Pb2AgCuS2F2 [P-4m2] by SevenNet-0 (machine-learned potential) -> E_form -0.98 eV/atom
BeHgZn2S3Se [Cm] by r2SCAN -> E_form -0.74 eV/atom
magnesium cadmium sulfide MgCd3S4 [P21/m] by revTPSS (remark: doubtful: it includes the strain energy of another functional's geometry) -> E_form -0.78 eV/atom
SrCaSi4O10 [P1] by HSE06 -> E_form -2.98 eV/atom
iridium tin germanide Ir6SnGe [P4/nbm] by vdW-DF-C09 (remark: doubtful: it includes the strain energy of another functional's geometry) -> E_form 0.02 eV/atom
Fe2Co3Al [C2/m] by PBEsol -> E_form -0.16 eV/atom
Co-Pt compound CoPt5 [P4/mmm] by r2SCAN (remark: doubtful) -> E_form -0.07 eV/atom
CoAl2Si2 [C2/m] by r2SCAN+rVV10 (remark: doubtful: it includes the strain energy of another functional's geometry) -> E_form -0.23 eV/atom
Sc-Ir-Zn compound Sc2Ir2Zn [Immm] by r2SCAN -> E_form -0.88 eV/atom
Sn2ZrS3Te3 [P3m1] by HSE06 (remark: doubtful: it includes the strain energy of another functional's geometry) -> E_form -0.59 eV/atom
LaPd5 [F-43m] by SevenNet-0 (machine-learned potential) -> E_form -0.58 eV/atom
Mg2Pt9Ru [P4/mmm] by MS-B86bl -> E_form -0.40 eV/atom